DFT results

According to r2SCAN meta-GGA, the (100) surface of La4In in I4/m has a vacuum work function of 2.57 eV. According to r2SCAN meta-GGA, the (01-12) surface of AgAu in R-3m has a vacuum work function of 4.74 eV.